Calculated properties

rev-vdW-DF2//r²SCAN+rVV10 run on monoclinic HfO2(001) (aminated, bridging NH2: 3.8 nm⁻², bridging OH: 3.8 nm⁻²), reaction aniline → NHPh* + H* (by N-H scission), 1.06 nm² surface unit cell (remark: not checked against measurements; the slab has a lower form) finished: reaction energy (from the separated reactants to the adsorbed products) = -0.33 eV
ωB97M-V//ωB97X-D3(BJ) run on gas-phase dissociation ZnCl(OiPr)⁻ → ZnCl⁻ + OiPr (remark: not checked against measurements) finished: dissociation energy at 0 K = 2.19 eV
r2SCAN meta-GGA run on asymmetric 61.9° grain boundary (1 -5 5)/(-7 -1 1) (Σ17) in CsCl-type IrAl finished: radius of the largest interstitial hole, to the nearest nucleus = 2.23 Å
rev-vdW-DF2 run on α-cristobalite SiO2(101) with 4.9 single silanols per nm², band of the skeletal bend at C bonded to Mo and O (mixed with the skeletal bend at Mo bonded to five C and O; the highest in wavenumber of 4 such; 2 modes per cell) at the reacting site after the step Mo(CO)6 → Mo(CO)5* + CO, 1.6 nm² cell (remark: such values missed their lab check in r2SCAN+rVV10; the product may have lower forms) finished: harmonic wavenumber (intensity-weighted mean) = 591 cm-1
B3LYP-D4/C-PCM run on F⁻-mediated splitting of Si(CH3)(OH)2-NHSiH3 (SiCN model cluster) at its Si–N bond under aqueous conditions, extra explicit waters: 3, etchant: 1 M, mechanism: associative (remark: this method missed its lab check; ωB97M-V's Si-N barriers are far below those from measured etch rates) finished: Gibbs energy rise at 25 °C (between the two points that set ωB97M-V's barrier) = 91.5 kJ/mol
ωB97M(2)//PBE0-D3(BJ) run on the gas-phase reaction Cu(thd)2 + H2O → Cu(OH)(thd) + Hthd, thd: 2,2,6,6-tetramethyl-3,5-heptanedionato (remark: not checked against measurements) finished: reaction enthalpy at 298 K = 109.6 kJ/mol
PBEsol ΔSCF on r²SCAN+rVV10 geometries run on TiN(111) with a full NH adlayer extending the nitrogen sublattice, Hf atom (in C6H18HfN3; bonded to 3 N, and to 3 N of the surface) of the adsorbed product of the step N-H* + Hf(NMe2)4 → N-Hf(NMe2)3* + HNMe2, adsorbed at an areal density of 1.08/nm² (remark: its lab check passed, but had no case like this; an idealized termination; its calibration, in a metal, may not carry over; the product may have lower forms; less sure for a transition metal in a compound) finished: core-level Hf 4f7/2 binding energy (from the Fermi level, calibrated to one measured line) = 15.26 eV
detailed balance with unit sticking on r²SCAN+rVV10//rev-vdW-DF2 run on surface-bound AlH(CH3)I on aluminum-terminated θ-CuAl2(001) (remark: the same calculation in rev-vdW-DF2 missed its lab check on binding energies) finished: log10 of the desorption rate constant in s⁻¹ (200 °C) = -3.7, log10 of the desorption rate constant in s⁻¹ (300 °C) = -0.1, log10 of the desorption rate constant in s⁻¹ (400 °C) = 2.4